{"compound": "gallium(III) arsenide", "space_group": "No. 216", "system": "ordered alloy formed by replacing 1 out of every 4 Ga atoms with Al, cell formula Ga₃AlAs₄, SG P4̄3m, charge 0, tensile axis [111], other σ_ij = 0", "method": "RPBE", "remark": "not checked against measurements; earlier instabilities weren't tested", "ideal tensile strength (ITS, first local maximum in true stress) [GPa]": 9.94, "engineering tensile strain at peak stress [%]": 14.2, "solute-induced relative change in the host's ideal strength in tension [%]": 3.9}
{"compound": "alpha-Al2O3", "space_group": "R-3c", "system": "Bi on Al's site", "method": "DD-RSH-CAM", "nearest-neighbour Bi–O distance, charge state +2 [Å]": 1.98, "off-center distance of the Bi dopant, charge state +2 [Å]": 0.06, "nearest-neighbour Bi–O distance, charge state +1 [Å]": 2.06, "off-center distance of the Bi dopant, charge state +1 [Å]": 0.22, "nearest-neighbour Bi–O distance, charge state 0 [Å]": 2.13, "off-center distance of the Bi dopant, charge state 0 [Å]": 0.34}
{"compound": "gaseous nacnac", "system": "name: the neutral radical of the N,N'-dimethyl-2,4-pentanediiminato ligand", "method": "ωB97X-D3(BJ)", "lowest net spin N_α − N_β on one CH₃ group (Hirshfeld partitioning)": -0.01, "highest integrated spin density on one CH₃ moiety (Hirshfeld partitioning)": 0.05, "spin population (Hirshfeld) of each nitrogen atom": 0.30, "Hirshfeld spin population on each C atom that bears no H": -0.05, "Hirshfeld spin population on the CH group": 0.46}
{"compound": "wurtzite GaN", "space_group": "P63mc", "system": "Ge on Ga's site", "method": "DD-RSH-CAM", "nearest-neighbour Ge–N distance, charge state +1 [Å]": 1.87, "off-center distance of the Ge dopant, charge state +1 [Å]": 0.00}
{"compound": "beta-Si3N4", "space_group": "P63/m", "system": "interstitial C, charge +2, atom: N with 1 C at 1.39 Å and 3 Si at 1.85 to 1.96 Å, 1.4 Å from the defect", "method": "PBEsol ΔSCF on r2SCAN geometries", "remark": "such values missed their lab check", "N 1s core-level shift relative to the same site in the perfect crystal [eV]": 3.28, "N 1s XPS chemical shift vs. the mean of all nitrogen sites in the defect-free crystal [eV]": 2.99}
{"compound": "bare Mo(110)", "system": "reaction MoCl5 → MoCl4* + Cl* at a full inhibitor layer of 1-hexene (bound by BuCHCH2 → C6H11* + ½ H2; 0.7 per nm²), 1.54 nm² cell", "method": "rev-vdW-DF2//r2SCAN+rVV10", "remark": "not checked against measurements; other bonds change too", "reaction energy before product desorption, relative to the separated reactants [eV]": -9.53}
{"compound": "gas-phase dissociation MoF5(NHMe)⁺ → MoF4(NHMe)⁺ + F", "method": "ωB97M-V//ωB97X-D3(BJ)", "remark": "not checked against measurements; the ion is at best metastable", "dissociation energy (T = 0 K) [eV]": 2.64}
{"compound": "bare Ru(0001) slab", "system": "AlCl3 adsorbed on a full inhibitor layer of butanethiol (bound by BuSH → C4H9S* + ½ H2; 5.7 per nm²), less one molecule per cell,, lateral cell area: 1.57 nm²", "method": "transition-state theory on r2SCAN+rVV10", "remark": "not checked against measurements; with estimated vibrations", "Arrhenius activation energy of molecular desorption at 250 °C [eV]": 2.15, "log10 A (s⁻¹), molecular desorption, 250 °C": 17.1, "log10 of the rate coefficient for molecular desorption in s⁻¹ at 150 °C": -8.6, "log10 of the rate coefficient for molecular desorption in s⁻¹ at 250 °C": -3.7, "log10 of the rate coefficient for molecular desorption in s⁻¹ at 350 °C": -0.3}
{"compound": "bare TiN(100)", "system": "reaction [C5H4N]* + Ru(chd)(CO)3 → [C5H4N]Ru(chd)(CO)2* + CO (Ru(chd)(CO)3 = tricarbonyl(1,3-cyclohexadiene)ruthenium) at a full inhibitor layer of pyridine (bound by pyridine → C5H4N* + ½ H2; 4.5 per nm²), 1.78 nm² cell, gas at 10 Pa", "method": "transition-state theory on rev-vdW-DF2//r2SCAN+rVV10", "remark": "not checked against measurements; from a constrained structure, not a true saddle; its electronic state is in doubt; the final products' energy is unknown; with estimated vibrations", "log10 of the site-normalized net reaction rate in s⁻¹ at 150 °C, with competing channels neglected": -75.8, "log10 of the site-normalized net reaction rate in s⁻¹ at 250 °C, with competing channels neglected": -61.9, "log10 of the site-normalized net reaction rate in s⁻¹ at 350 °C, with competing channels neglected": -52.4}
{"compound": "adsorbed pyridine on the bare Ni(111) surface", "system": "molecular adsorption, coverage 1.20 nm⁻²", "method": "rev-vdW-DF2", "min. d(N–Ni), adsorbate N to surface Ni [Å]": 1.95}
{"compound": "magnesia", "system": "Zn incorporated on the Mg sublattice (Zn_{Mg}), defect charge of 0", "method": "r2SCAN", "remark": "such values missed their lab check, which had only other elements; the frozen core may make Mg's shifts 10 to 20% too large", "initial-state Mg 2p core-level binding-energy shift relative to the perfect crystal, averaged over 9 atoms 3.0 Å from the defect center [eV]": 0.02}
{"compound": "clean (110) surface of NiAl", "system": "surface Al atom (bonded to 6 Ni and 2 Al, and to 2 F and N of the adsorbate; 0.4 Å above the adsorbate-free surface's top heavy atom) beside reacted NF3 (split into N (on Al and Ni) and 3 × F (on Al)), adsorbed at an areal density of 1.08/nm²", "method": "r2SCAN ΔSCF on r2SCAN+rVV10 geometries", "remark": "its lab check passed, but had no case like this; its calibration, in a metal, may not carry over; other products may be lower", "Fermi-referenced Al 2p3/2 XPS binding energy calibrated to a single measured peak [eV]": 74.06}
{"compound": "gaseous Co(SiCl3)(CO)3⁻", "system": "doublet, anion of: tricarbonyl(trichlorosilyl)cobalt", "method": "ωB97X-D3(BJ)", "Co partial atomic charge (Hirshfeld) [e]": -0.16, "Hirshfeld charge on the trichlorosilyl ligand [e]": -0.45, "Hirshfeld partial charge on each coordinated CO [e]": -0.13, "net Hirshfeld spin population at the Co site": 0.80, "Hirshfeld spin population on the trichlorosilyl ligand": 0.03, "Hirshfeld spin population per carbonyl ligand": 0.06}
{"compound": "rock-salt MgO with 3 Be for Mg in 16 formula units", "system": "lowest arrangement found, stress-free, space group Cm, pseudocubic axes a ≤ b ≤ c", "method": "LDA", "remark": "the same calculation in r2SCAN+rVV10 missed its lab check", "ω_soft (E ∥ a) [cm^-1]": 386, "b-axis soft-mode frequency [cm^-1]": 418, "soft-mode frequency (E ∥ c) [cm^-1]": 418, "ratio of the soft-mode dielectric strength to the ionic permittivity along a": 0.13, "soft-mode fraction of the ionic dielectric constant along b": 0.08, "ratio of the soft-mode dielectric strength to the ionic permittivity along c": 0.08}
{"compound": "near-interface Si_C defect in SiO₂/4H-SiC(112̄0)", "system": "0.3 Å into the 4H-SiC from interface 2, at a site bonded to 1 O + 3 Si", "method": "HSE06", "remark": "one site in one model; its depth differs with its charge", "net magnetic moment (spin only) in charge state +2 [μ_B]": 0.00, "shortest bond length of the Si atom, to O, charge state +2 [Å]": 1.589, "IAO partial charge on Si (charge state +2) [e]": 1.46}
{"compound": "gas-phase ion-pair formation e⁻ + HfCp(OH) → HfCp⁺ + OH⁻ + e⁻", "method": "B2GP-PLYP-D3(BJ)//ωB97X-D3(BJ)", "remark": "not checked against measurements; a ground state's spin is unsure", "thermochemical onset at 0 K [eV]": 9.98}
{"compound": "AlMe2Cl adsorbed on amorphous HfO2 with 6.7 F per nm²", "system": "molecular adsorption, coverage 0.84 nm⁻²", "method": "ωB97M-V//r2SCAN+rVV10", "remark": "not checked against measurements; one small patch, and a learned potential made the glass; the surface is metastable, as it has a lower form", "adsorption energy referenced to ½ [Me2AlCl]2 [eV]": -1.40}
{"compound": "amorphous InGaZnO₄ with 6.9 OH per 100 Å² of surface", "system": "reaction O-H* + HfCl4 → O-HfCl3* + HCl at a full inhibitor layer of aniline (bound by aniline + OH* → C6H6N* + H2O; 4.3 per nm²), less one molecule per cell,, lateral cell area: 1.16 nm²", "method": "HSE06-D3(BJ)//r2SCAN+rVV10", "remark": "not checked against measurements; one patch of a glass that a learned potential made; the slab has a lower form", "overall energy change of reaction from isolated reactants to isolated products [eV]": -0.44}
{"compound": "gaseous SnCl3(OCH2CF3)", "system": "name: trichloro(2,2,2-trifluoroethoxo)tin", "method": "ωB97X-D3(BJ)", "Sn partial atomic charge (Hirshfeld) [e]": 0.62, "net charge on each Cl atom from Hirshfeld population analysis [e]": -0.14, "Hirshfeld charge on the 2,2,2-trifluoroethoxo ligand [e]": -0.19}
{"compound": "AlFI adsorbed on Al-terminated Al3Ti(110)", "method": "optB88-vdW//rev-vdW-DF2", "remark": "the same calculation in rev-vdW-DF2 missed its lab check", "formation energy ΔE_f with respect to solid aluminum and gaseous HF, HI and H₂ [eV]": -3.88}
{"compound": "F⁺ fragment ion production via e⁻ + WF₂(NH₂) → WF(NH₂) + F⁺ + 2e⁻ in the gas phase", "method": "PBE0-D3(BJ)//ωB97X-D3(BJ)", "remark": "not checked against measurements; a ground state's spin is unsure", "thermochemical onset at 0 K [eV]": 23.19}
{"compound": "amorphous In-Ga-Zn oxide (In:Ga:Zn = 3:1:2)", "system": "O atom (neighbours Zn at 2.02 Å (which has 5 O), Zn at 2.06 Å (5 O), In at 2.11 Å (4 O), In at 2.16 Å (6 O); 2.62 Å from the defect) at interstitial H (charge 0; as H on metal; nearest metals Zn at 1.9 Å, In at 2.0 Å, Ga at 2.6 Å, In at 2.9 Å and Zn at 3.0 Å)", "method": "r2SCAN", "remark": "a learned potential made the glass; the structure isn't a minimum in HSE06; this form is never the stable one in HSE06", "local s spin magnetization inside the PAW sphere [electrons]": 0.002, "α minus β p-electron population in the atom's PAW sphere [electrons]": 0.110}
{"compound": "bare Cu(111)", "system": "isopropoxodimethylaluminium adsorbed on a full inhibitor layer of acetylacetone (enol) (bound by Hacac → C5H7O2* + ½ H2; 2.7 per nm²), less one molecule per cell,, 1.48 nm² cell", "method": "r2SCAN+rVV10", "remark": "not checked against measurements", "molecular adsorption energy, E(surface + molecule) − E(surface) − E(molecule) [eV]": -1.85}
{"compound": "Ir(111) (clean surface)", "system": "C atom (in C2H6B; bonded to 3 H and B) of reacted BMe3 (split into C2H6B (on Ir) and CH3 (on Ir)), adsorbed at an areal density of 0.98/nm²", "method": "r2SCAN+rVV10", "remark": "other products may be lower", "d_min(C–H) [Å]": 1.09, "maximum bond distance r_max(C–H) [Å]": 1.10, "r(C-B) [Å]": 1.60, "height h above the top non-H atom of the adsorbate-free slab [Å]": 3.0}